When Zr3Sc3Ru2Pd4 [I4/mmm] is calculated with TM, the formation energy is -0.7 eV/atom. When intermetallic TaCoCu₄ [#216] (using the TaIrCu₄ cell parameters) is calculated with r²SCAN+rVV10, the spin polarisation near the Fermi level is 1.20 % and the largest spin moment on one atom is 1.650 μB. When Hg₂ZnCdSeTe₃ [#8] is calculated with r²SCAN, the mean distance from Hg to its 4 nearest neighbours is 2.803 Å and the mean distance from Zn to its 4 nearest neighbours is 2.620 Å. We ran HSE06 on Pb3WO6 [C2/m] and found that its formation energy is -1.5 eV/atom.